Formula & Symmetry & System & Functional & Remark & Result \\
\hline
Sr6Bi3IBr2 & C2/m & +4.5% biaxial strain in the (001) plane & DFT (PBEsol) & - & average volume per atom 38.3 Å3/atom \\
tetragonal InBN2 & No. 115 & biaxially strained by -0.75% in the (110) plane & PET-MAD-S 1.6 (machine-learned potential) & - & lattice thermal conductivity at 300 K, averaged over x, y and z 31.21 W/m-K; κL perpendicular to c at 300 K 32.59 W/m-K; c-axis lattice thermal conductivity at 300 K 28.46 W/m-K; isotropic average of the lattice thermal conductivity tensor at 300 K in the absence of isotopic disorder 31.42 W/m-K \\
orthorhombic IrCu2Al4 & No. 65 & - & DFT-LDA & - & average volume per atom 13.9 Å3/atom \\
monoclinic Sn2HfSiO8 & No. 12 & - & HSE12s & - & computed lowest direct bandgap 4.671 eV \\
rhombohedral Lu2ZrN2 & No. 166 & - & r²SCAN+rVV10 & doubtful: it includes the strain energy of another functional's geometry & E_form -1.66 eV per atom \\
rhombohedral Zr3Sb2 & No. 166 & - & DFT (PBEsol) & - & E_form -0.52 eV per atom \\
rhombohedral KNa2InCl6 & No. 148 & - & DFT (PBEsol) & - & elastic stiffness c33 33.48 GPa; elastic stiffness c44 10.34 GPa; Hill-averaged Poisson ratio 0.308; longitudinal sound speed in the polycrystalline material 3.555 km s⁻¹; transverse elastic wave velocity in the polycrystal 1.873 km s⁻¹; Debye temperature from elastic constants 205.8 K \\
MnCd3Se4 & P-42m & - & AM05 & doubtful: it includes the strain energy of another functional's geometry & E_form -0.50 eV per atom \\
cubic YPdAs & No. 216 & - & DFT (PBEsol) & - & average volume per atom 20.8 Å3/atom \\
monoclinic Tl3In2Cl2Br3 & No. 8 & - & DFT-LDA & - & average volume per atom 31.9 Å3/atom \\
Hf3SSe2Te3 & P3m1 & - & r²SCAN+D3(BJ) & - & E_form -1.31 eV per atom \\
NbNiCo4 & F-43m & - & DFT (PBEsol) & - & E_form -0.08 eV per atom \\